First-principles data

A (010) slab of B3NPAs (#8) (8.9-Å-thick slab) was studied in PBEsol, where its valence band maximum below the vacuum level equals 5.4 eV. A (100) slab of ordered Mg0.5Zn0.5O (#33) (5.7-Å-thick slab) was studied in PBEsol, where its valence band maximum below the vacuum level equals 5.7 eV. Within SCAN, a 2D sheet of HfSe2 (#166) (2-layer stack) is found to have a valence band maximum below the vacuum level of 5.8 eV. Within TASK, the (100) surface of CdZn2SeTe2 (I-4m2) (10.7 Å film) is found to have a valence band maximum below the vacuum level of 5.4 eV.